compound	space group	case	experimental value	theory	remark	result
PtAg2	-	(10-11) film, about 11 Å thick ({511} on the underlying cubic axes), with Au for the outermost Ag	-	DFT-r2SCAN	-	work function Φ 5.13 eV
VAl12 intermetallic	Im-3	point defect Hg_{Al}, 1 in 24	-	HSE12s+SOC	-	D(E) averaged from about 0.4 eV below to about 0.4 eV above EF 0.419 states/eV per atom
ordered Cs0.5Rb0.5Hg	P-1	-	-	PET-MAD-S 1.6 (machine-learned potential)	-	B0 9 GPa
yttrium scandium indium nitride Y2Sc4InN7	Imm2	point defect In_{Y}[0] (site 2 of 2), 28-atom cell, from the pure elements	-	DFT (LDA)	doubtful: it includes the strain energy of another functional's geometry	formation energy E_f 4.27 eV
Mg2SnGeN4	Pc	Cu substituting for Mg (site 1 of 2), 12.5% Cu	-	HSEsol	-	computed electronic gap between occupied and empty levels 1.858 eV; net spin magnetic moment per cell 1 μB; largest local magnetic moment (spin contribution) 0.656 μB
Pt4CuAl3 intermetallic	C2/m	-	-	DFT-r2SCAN	-	D(E) averaged from about 0.4 eV below to about 0.4 eV above EF 0.223 states/eV per atom
Pt2CuIn4 intermetallic	R-3m	(10-11) face, 11.0 Å film	-	r2SCAN+SOC	-	work function Φ 4.04 eV
Ti3Cu2Al4 intermetallic	C2/m	(001) face, 6.8 Å film	-	optB88-vdW	doubtful: it includes the strain energy of another functional's geometry	specific surface energy 1.72 J m-2
Pt7Ag5	C2/m	-	-	EAM (force field)	-	B0 217 GPa
Co6NiSi7	C2/m	neutral Co vacancy (site 1 of 3), 28-atom cell	-	DFT-PBEsol	-	D(E) averaged from about 0.4 eV below to about 0.4 eV above EF 0.628 states/eV per atom; electron spin polarization in an energy window around EF -16.93 %; net spin magnetic moment per cell 3.045 μB; largest local magnetic moment (spin contribution) 0.524 μB
NbO-type NW	-	-	-	DFT-PBEsol	-	D(E) averaged from about 0.2 eV below to about 0.2 eV above EF 0.288 states/eV per atom
CN4VW4	P3m1	point defect P_{N} (site 4 of 4), 1 in 16	-	r2SCAN+SOC	doubtful: it includes the strain energy of another functional's geometry	ΔE_sub 1.44 eV
VIrGa intermetallic	P-62m	(10-10) face, 12.4 Å film	-	HISS	-	computed VBM–CBM gap 0.00 eV
Mn3Co intermetallic	P4/mmm	(110) face, 7.9 Å film	-	DFT-r2SCAN	-	total magnetic moment per atom 3.31 μB per atom
yttrium scandium oxide YScO3	R-3	(10-11) face, 9.1 Å film	YScO3 (amorphous): band gap = 6.0 eV (film)	HSE03+SOC	-	computed VBM–CBM gap 3.98 eV
NbW3Se4Te4	Pm	-	-	r2SCAN+rVV10	-	unit-cell edge length a 5.993 angstrom; cell length b 3.456 angstrom; c-axis length 13.62 angstrom